DFT results

Task: estimate the optB86b-vdW result for LaCuO3 (space group R-3c, #167).
Answer: electronic DOS in a window of about ±0.2 eV centered on the Fermi energy 0.270 states/eV per atom

Q: What does rSCAN give for HfTiN2H2 (space group P4mm)?
A: The electronic DOS in a window of about ±0.2 eV centered on the Fermi energy is 0.070 states/eV per atom.

Task: estimate the HSE12s result for YAgAl (space group P-62m, #189).
Answer: electronic DOS in a window of about ±0.2 eV centered on the Fermi energy 0.519 states/eV per atom and ΔE relative to Imm2 36.89 meV per atom

Task: estimate the GGA-PBEsol result for VMoB2 (space group Amm2, #38).
Answer: electronic DOS in a window of about ±0.2 eV centered on the Fermi energy 0.449 states/eV per atom and mean Fermi velocity ⟨vF⟩ 4.599 10⁵ m/s

Task: estimate the HSE result for Ni5CuSb2 (space group R-3m, #166).
Answer: electronic DOS in a window of about ±0.2 eV centered on the Fermi energy 0.374 states/eV per atom

Task: estimate the r2SCAN-L result for Ca5Pt4 (space group C2/m, #12) (remark: doubtful: the k-mesh, or the interpolation on it, may be too coarse).
Answer: electronic DOS in a window of about ±0.2 eV centered on the Fermi energy 0.276 states/eV per atom

Task: estimate the HSE result for Ag2InSbSe4 (space group I-4m2) (+1% biaxial strain in the (001) plane).
Answer: electronic DOS in a window of about ±0.2 eV centered on the Fermi energy 0.163 states/eV per atom

Task: estimate the r²SCAN result for Mg2Co2Ga3 (space group C2/m, #12) (+2% biaxial strain in the (001) plane).
Answer: electronic DOS in a window of about ±0.2 eV centered on the Fermi energy 0.573 states/eV per atom, strain energy per atom 4.010 meV per atom and avg. in-plane stress (+ = tension) 2.138 GPa

Q: What does HSE give for Ta5In3 (space group Cmmm, #65) (on the lattice of Zr5In3)?
A: The electronic DOS in a window of about ±0.2 eV centered on the Fermi energy is 0.555 states/eV per atom.

Task: estimate the GGA-PBEsol result for MgSc2Fe (space group P4/mmm, #123) (-2% biaxial strain in the (001) plane) (remark: doubtful).
Answer: electronic DOS in a window of about ±0.2 eV centered on the Fermi energy 0.506 states/eV per atom and mean Fermi velocity ⟨vF⟩ 3.560 10⁵ m/s

Task: estimate the AM05 result for Ti3Co2Cu2 (space group I4/mmm, #139) (at 12 GPa).
Answer: electronic DOS in a window of about ±0.2 eV centered on the Fermi energy 0.853 states/eV per atom and maximum atom-resolved spin moment 0.002 Bohr magnetons

Task: estimate the r²SCAN result for MnNi5Ga4 (space group P4/mmm) (at 5 GPa).
Answer: electronic DOS in a window of about ±0.2 eV centered on the Fermi energy 0.481 states/eV per atom, spin polarization P close to the Fermi level -15.87 % and maximum atom-resolved spin moment 3.793 Bohr magnetons

Task: estimate the GGA-PBEsol result for Re2GaC (space group P63/mmc) (at 10 GPa).
Answer: electronic DOS in a window of about ±0.2 eV centered on the Fermi energy 0.772 states/eV per atom

Q: What does GGA-PBEsol give for PuFe3B2 (space group P6/mmm, #191) (remark: doubtful)?
A: The electronic DOS in a window of about ±0.2 eV centered on the Fermi energy is 1.435 states/eV per atom, the spin polarization P close to the Fermi level is 69.73 %, the shear modulus (VRH average) is 125.8 GPa, the modulus of elasticity (Hill average) is 318.9 GPa, the C11 is 379.3 GPa and the C12 is 137.9 GPa.

Task: estimate the r²SCAN result for W5V2 (space group I4/mmm).
Answer: electronic DOS in a window of about ±0.2 eV centered on the Fermi energy 0.507 states/eV per atom

Task: estimate the HSE result for Hf2Pd3Au4 (space group C2/m, #12) (+2.4% uniaxial strain along [010]).
Answer: electronic DOS in a window of about ±0.2 eV centered on the Fermi energy 0.264 states/eV per atom, strain energy per atom 3.239 meV per atom and longitudinal stress in uniaxial tension (+) or compression (−) 2.419 GPa